formula & space group & system & theory & remark & result \\
\hline
InCuAg$_2$ & Pmm2 & - & MACE-MPA-0 (machine-learned potential) & - & isotropic shear modulus μ (Hill approximation) 20.94 GPa; isotropic Young's modulus in the Voigt–Reuss–Hill (VRH) scheme 57.65 GPa; polycrystalline Poisson's ratio ν (Hill average) 0.377; speed of sound (longitudinal, polycrystalline) 3.386 km s⁻¹; transverse elastic wave velocity in the polycrystal 1.506 km s⁻¹; Θ$_D$ (elastic) 194.0 K \\
NiVPt & P4/nmm & 1 + 1 superlattice & GGA-PBEsol & - & net magnetic moment μ 0.2 μ_B/atom \\
LuLaGeI$_2$ & - & nanosheet, 180°-twisted bilayer, I-on-Ge stacking & HSE06 hybrid DFT & doubtful: the run may have ended in a false, metastable or unconverged electronic or spin state & calculated direct gap E$_g$,dir 0.553 eV \\
rhombohedral Mo₂TeSSe₂ & R3m & 1/1 SL & PET-MAD-S 1.6+D3(BJ) (machine-learned potential) & - & formation energy from the elements -0.7 eV/atom \\
AgNaSe & P4/nmm & superlattice period 1 + 1 & GW (G0W0 from PBE) & - & calculated band gap 0.9 eV \\
Nb$_5$TaC$_3$N$_3$ & P31m & superlattice period 1 + 1 & r2SCAN meta-GGA & - & DOS within ~0.4 eV of E$_F$ 0.392 states/eV per atom \\
BiSbS3 & - & sheet, two layers, parallel, S over S & PBE+D3(BJ) & doubtful & CBM depth below vacuum 5.3 eV \\
SnPb$_5$S$_6$ & C2/m & - & GGA-PBEsol & - & formation energy from the elements -0.5 eV/atom \\
ScSbTe3 & - & sheet, two layers, turned 180°, Te over Te & PBE+D3(BJ) & - & adhesion energy between the two layers 0.265 J/m² \\
Zn₂AsBr & - & free-standing 2D crystal, parallel-stacked bilayer, Br on top of As & PBE+D3 & doubtful & ionization potential 4.1 eV \\
PdCoGeSi & Pm & - & GGA-PBEsol & - & DOS within ~0.4 eV of E$_F$ 0.378 states/eV per atom \\
Ge$_4$S$_4$Se$_3$Te & P3m1 & - & r2SCAN+rVV10 & - & DOS within ~0.4 eV of E$_F$ 0.255 states/eV per atom \\
Ag2Cu4SnAu & P3m1 & 1 + 1 superlattice & PET-OMAD-S (machine-learned potential) & - & elastic constant C$_{44}$ 38.15 GPa \\
ordered Nb$_{0.5}$Ta$_{0.5}$Si$_2$ & F222 & - & r2SCAN meta-GGA & - & formation energy from the elements -0.5 eV/atom \\
Sb2Se2Te & - & sheet & HSE06@PBE & doubtful & ionization potential 5.0 eV \\
ordered InP$_{0.5}$Sb$_{0.5}$ & R3m & - & HSE06 hybrid DFT & - & calculated band gap 0.0 eV \\